r2SCAN predicts that CaMgAu5 (space group No. 119) has a volume of 19.4 A^3/atom.

r2SCAN gives HfTi2N3 (space group No. 71) an incompressibility of 280 GPa.

r2SCAN (on a learned potential's structures, which DFT didn't relax again where its forces were small, with any size correction from that potential's own relaxations) predicts that CaC2-type barium peroxide has a migration energy Em of Cu_i along the easiest route of 0.178 eV.

r2SCAN predicts that Y11FeF36 (space group No. 1) has a volume of 11.4 A^3/atom.

r2SCAN predicts that Mg2NbN3 (space group No. 15) has a volume of 10.4 A^3/atom.

HSE06 predicts that Sc3AgN (space group No. 140) has a theoretical band gap of 0.00 eV.

r2SCAN gives TiMo2B2 (space group No. 127) a shear modulus μ of 203 GPa and a Young's modulus E of 491 GPa.

r2SCAN gives NbZn5 (space group No. 65) a shear modulus μ of 65 GPa and a Young's modulus E of 164 GPa.

G₀W₀@r2SCAN (with r2SCAN's spin-orbit coupling added) predicts that Ca2BiScO6 (space group P21/c) has a theoretical Eg^dir (G0W0+SOC) of 4.43 eV and a theoretical difference between the direct and fundamental band gaps (G0W0+SOC) of 0.11 eV.

r2SCAN+U predicts that Sr15Cu8MgIr8O48 (space group No. 1) has a volume of 12.3 A^3/atom.

r2SCAN+rVV10 gives the (01-12) surface of ScAlCO (space group No. 166) an ionization potential (IP) of 3.63 eV.

r2SCAN predicts that TiTaNb (space group No. 42) has a shear modulus μ of 38 GPa and a Young's modulus E of 104 GPa.

r2SCAN predicts that the (111) surface of K3Nd(PO4)2 (space group P21/m) has a surface energy σ of 0.62 J/m^2.

r2SCAN+rVV10 gives Rb3I2Br (space group No. 71) a volumetric mass density of 3.57 g/cc, an E_hull (compound itself excluded from the hull) of 8 meV per atom and an E_coh of 2.94 eV per atom.

r2SCAN predicts that the (001) surface of Cu5Ge2Se7 (space group No. 5) has a surface energy σ of 0.46 J/m^2.

r2SCAN+rVV10 gives RbNbO(AsO4)Cl (space group No. 129) a formation enthalpy of -2.16 eV per atom.